KBe4As3 [No. 123] by PET-OMAD-S (machine-learned potential) → elastic stiffness coefficient c44 24.84 GPa, Poisson's ratio νH in the Hill approximation 0.230, aggregate compressional wave velocity VP 4.921 km s⁻¹, transverse acoustic velocity vT in polycrystalline form 2.916 km s⁻¹, Debye temperature from elastic constants 374.8 K
Y4TiP5 [No. 87] by PET-OMat-S (machine-learned potential) → elastic stiffness coefficient c44 40.72 GPa, Poisson's ratio νH in the Hill approximation 0.237, aggregate compressional wave velocity VP 6.183 km s⁻¹, transverse acoustic velocity vT in polycrystalline form 3.631 km s⁻¹, Debye temperature from elastic constants 433.2 K
MgCdZn2O4 [No. 160] by MACE-MPA-0 (machine-learned potential) → elastic stiffness coefficient c44 28.21 GPa, Poisson's ratio νH in the Hill approximation 0.353, aggregate compressional wave velocity VP 5.460 km s⁻¹, transverse acoustic velocity vT in polycrystalline form 2.601 km s⁻¹, Debye temperature from elastic constants 366.6 K
Al3Ga3Sb4As2 [P3m1] by GGA-PBEsol → elastic stiffness coefficient c44 28.05 GPa, Poisson's ratio νH in the Hill approximation 0.268, hardness (Vickers, empirical estimate) 4.721 GPa, aggregate compressional wave velocity VP 4.537 km s⁻¹, transverse acoustic velocity vT in polycrystalline form 2.556 km s⁻¹, Debye temperature from elastic constants 282.9 K
TiGeO4 [No. 141], same cell size and shape as ZrGeO4 by rigid-ion Morse (force field) → elastic stiffness coefficient c44 61.45 GPa, Poisson's ratio νH in the Hill approximation 0.288, aggregate compressional wave velocity VP 7.474 km s⁻¹, transverse acoustic velocity vT in polycrystalline form 4.078 km s⁻¹, Debye temperature from elastic constants 594.6 K
Y4Co3Pt [No. 123] by MACE-MPA-0 (machine-learned potential) → elastic stiffness coefficient c44 38.72 GPa, Poisson's ratio νH in the Hill approximation 0.304, aggregate compressional wave velocity VP 4.430 km s⁻¹, transverse acoustic velocity vT in polycrystalline form 2.352 km s⁻¹, Debye temperature from elastic constants 290.1 K
TiNiB [No. 164] by MACE-MPA-0 (machine-learned potential) → elastic stiffness coefficient c44 75.15 GPa, Poisson's ratio νH in the Hill approximation 0.303, aggregate compressional wave velocity VP 7.067 km s⁻¹, transverse acoustic velocity vT in polycrystalline form 3.755 km s⁻¹, Debye temperature from elastic constants 559.5 K
Hg4ZnSeTe4 [No. 160] by SevenNet-l3i5 (machine-learned potential) → elastic stiffness coefficient c44 10.77 GPa, Poisson's ratio νH in the Hill approximation 0.343, aggregate compressional wave velocity VP 2.749 km s⁻¹, transverse acoustic velocity vT in polycrystalline form 1.345 km s⁻¹, Debye temperature from elastic constants 138.6 K